Computed values

1. a-Ga2O3, O atom (bonded to 3 Ga; 3.04 Å from the defect) at an O vacancy (charge 0; the missing O was bonded to 3 Ga; nearest metals Ga at 1.4 Å, Ga at 1.5 Å, Ga at 2.3 Å, Ga at 3.3 Å and Ga at 3.3 Å): r2SCAN (remark: such values missed their lab check; a learned potential made the glass) quadrupole coupling C_Q of ¹⁷O 5.57 MHz, field-gradient asymmetry η 0.20